crystal & space group & case & functional & result \\
\hline
CaAgAl6 & P4/mmm & neutral Ag-on-Ca antisite, 32-atom cell & DFT-r2SCAN & density of states within about 0.4 eV of the Fermi energy 0.273 states/eV per atom \\
W9Sn2Pt16 & Immm & close pair & DFT-HSE06 & density of states within about 0.4 eV of the Fermi energy 0.417 states/eV per atom \\
AlB2-type ScB$_{2}$ & P6/mmm & Ga dopant on a Sc site, 12.5% Ga & HISS & density of states within about 0.4 eV of the Fermi energy 0.213 states/eV per atom \\
intermetallic PtNiAl$_{3}$ & P3m1 & neutral vacancy on the Al sublattice (site 1 of 9), 45-atom cell & r2SCAN+rVV10 & density of states within about 0.4 eV of the Fermi energy 0.260 states/eV per atom \\
intermetallic Ni$_{5}$AgIn$_{9}$ & P31m & neutral vacancy on the In sublattice (next to 1 Ag, 6 In and 5 Ni), 30-atom cell & DFT-PBEsol & density of states within about 0.4 eV of the Fermi energy 0.363 states/eV per atom \\
Mg2InGa & P4/mmm & Zn substituting for In, 25% Zn & HSEsol & density of states within about 0.4 eV of the Fermi energy 0.295 states/eV per atom \\
intermetallic NpSn$_{3}$ & P4/mmm & Ca dopant on a Np site, 1 in 8 & DFT-PBEsol & density of states within about 0.4 eV of the Fermi energy 1.621 states/eV per atom; DOS spin polarization near E$_{F}$ 11.10 %; net spin magnetization integrated over the cell 4.18 μB; maximum local spin moment 3.714 μB \\
intermetallic HfPdNiAl & P$\bar{6}$m2 & neutral Ni antisite on the Pd site, 32-atom cell & DFT-HSE06 & density of states within about 0.4 eV of the Fermi energy 0.422 states/eV per atom \\
intermetallic Au$_{7}$In$_{6}$Sn$_{2}$ & R3 & Zn dopant on an In site (11-fold site), 1 in 12 & r2SCAN+SOC & density of states within about 0.4 eV of the Fermi energy 0.371 states/eV per atom \\
Ca2Cu3ZnGa4 & P-4m2 & - & DFT-PBEsol & density of states within about 0.4 eV of the Fermi energy 0.429 states/eV per atom \\
calcium gallium germanide Ca$_{2}$Ga$_{7}$Ge & P$\bar{4}$m2 & - & mBEEF & density of states within about 0.4 eV of the Fermi energy 0.278 states/eV per atom \\
ScRh3Si7 & R-3c & Sn substituting for Si (9-fold site), 1 in 28 & DFT-PBEsol & density of states within about 0.4 eV of the Fermi energy 0.219 states/eV per atom \\
potassium titanium iron oxide K$_{2}$TiFeO$_{6}$ & P4mm & - & r2SCAN+rVV10 & density of states within about 0.4 eV of the Fermi energy 0.130 states/eV per atom; DOS spin polarization near E$_{F}$ 23.02 %; maximum local spin moment 2.116 μB \\
intermetallic MgIn$_{8}$Bi$_{6}$ & R$\bar{3}$ & - & BEEF-vdW & density of states within about 0.4 eV of the Fermi energy 0.421 states/eV per atom \\
intermetallic YScPt$_{4}$Al$_{2}$ & P$\bar{6}$m2 & neutral vacancy on the Pt sublattice (next to 3 Al, 4 Pt, 3 Sc and 1 Y), 32-atom cell & r2SCAN+SOC & density of states within about 0.4 eV of the Fermi energy 0.488 states/eV per atom \\
intermetallic Ta$_{2}$Co & I4/mcm & - & DFT (LDA) & density of states within about 0.4 eV of the Fermi energy 0.932 states/eV per atom \\